Calculated properties

At the B2GP-PLYP-D3(BJ)//ωB97X-D3(BJ) level, the gas-phase dissociation OsS2 → OsS + S (remark: not checked against measurements) shows a bond dissociation energy (BDE) at 0 K of 5.17 eV.
According to LDA, Ti-alloyed polar Pca2₁ HfO₂ with Ti on 12.5% of cation sites (coherently strained (001) film, 0% biaxial, disorder represented by one Hf₂₈Ti₄O₆₄ quasirandom cell, single ferroelectric domain, 1-axis long, 3-axis parallel to the fluorite-referenced polarization) (remark: not checked against measurements) has a piezoelectric modulus e33 of -1.60 C/m2, a piezoelectric modulus e31 of -1.93 C/m2, a piezoelectric modulus e32 of -1.66 C/m2, a piezoelectric modulus e15 of -0.34 C/m2 and a piezoelectric modulus e24 of 0.82 C/m2.
According to r²SCAN-D4//ωB97X-D3(BJ), gaseous B(NMe2) (name: (dimethylamido)boron) (remark: this method's mean absolute error is over its lab check's limit) has an ionization energy without geometry relaxation of 8.13 eV.
According to r²SCAN+rVV10, one Pt atom on defect-free freestanding single-layer 1T-HfS₂ (in its adsorbed configuration) has a net atomic charge of Pt from Bader analysis of -0.19 e, a Hirshfeld-partitioned spin magnetization on Pt of 0.00 Bohr magnetons, a M_tot of 0 Bohr magnetons, a nearest-neighbor Pt–S distance of 2.33 Å and a nearest-neighbor Pt–Hf distance of 2.83 Å.